First-principles data

Formula; Case; Theory; Remark; Relative energy with respect to the wurtzite film [meV per formula unit]
layered hexagonal (held flat) GaN with Mg on 16.7% of the cation sites and Si on 16.7% of the cation sites; clamped to the wurtzite phase's (0001) plane at 0% biaxial strain, one quasi-random Ga32Mg8Si8N48 cell; PBEsol; not checked against measurements; 498.3
Mg-Ti co-doped h-BN-like GaN (8.33% Mg, 8.33% Ti of cation sites), constrained to be planar; clamped to the wurtzite phase's (0001) plane at +2% biaxial strain, one quasi-random Ga40Mg4Ti4N48 cell; LDA; not checked against measurements; 347.9
AlN with 6.25% cation-site Hf doping compensated by 2.08% cation-site vacancies in the layered-hexagonal (h-BN-type) phase, layers held planar; clamped to the wurtzite phase's (0001) plane at +1% biaxial strain, one quasi-random Al44Hf3N48 cell; HSE06 on r2SCAN+rVV10 geometries; not checked against measurements; 285.3
layered hexagonal (held flat) ZnO with Be on 25% of the cation sites; clamped to the wurtzite phase's (0001) plane at +3% biaxial strain, one quasi-random Zn36Be12O48 cell; r2SCAN; not checked against measurements; 152.0
layered hexagonal (held flat) ZnO with Be on 8.33% of the cation sites; clamped to the wurtzite phase's (0001) plane at -1% biaxial strain, one quasi-random Zn44Be4O48 cell; r2SCAN; not checked against measurements; 281.6
layered hexagonal (held flat) GaN with Lu on 33.3% of the cation sites; clamped to the wurtzite phase's (0001) plane at +3% biaxial strain, one quasi-random Ga32Lu16N48 cell; PBEsol; not checked against measurements; 194.2
Zn-Ti co-doped h-BN-like AlN (8.33% Zn, 8.33% Ti of cation sites), constrained to be planar; clamped to the wurtzite phase's (0001) plane at +2% biaxial strain, one quasi-random Al40Zn4Ti4N48 cell; r2SCAN+rVV10; not checked against measurements; 221.2